DFT results

Calculations on Ga2Ir2CoFeHf2 (P-4m2) with r2SCAN yield an elastic stiffness constant C11 of 278 GPa, an elastic stiffness constant C12 of 71.0 GPa, an elastic stiffness constant C13 of 115 GPa, an elastic stiffness constant C33 of 230 GPa, an elastic stiffness constant C44 of 99.6 GPa and an elastic stiffness constant C66 of 33.0 GPa.